First-principles data

formula  space group  functional  lowest optical phonon at the zone centre (negative if imaginary) [cm⁻¹]
LaAuAsH  P3m1  DFT-PBEsol  90.26
PdAu4Ag4  I4/mmm  DFT-PBEsol  80.06
Ga2BP3  P3m1  PET-OMat-S (machine-learned potential)  74.32
Ba2SrCa  F-43m  PET-MAD-S 1.6 (machine-learned potential)  68.18